[RPBE//rev-vdW-DF2] elementary step HCOOH* → COOH* + H* on (CH3)3CN-covered Mo(110) with 2.9 preadsorbed (CH3)3CN per nm², 1.75 nm² cell: reverse reaction barrier with respect to separately adsorbed products = 0.72 eV